{"compound": "Bi2As2SeTe5", "space_group": "P2/m", "method": "PBE+D3(BJ)", "average bond length from As to its 6 closest atoms [Å]": 2.909}
{"compound": "Ta₅Sb₂As₂", "space_group": "C2/m", "method": "PBEsol", "average bond length from As to its 6 closest atoms [Å]": 2.653, "average bond length from Sb to its 6 closest atoms [Å]": 2.880}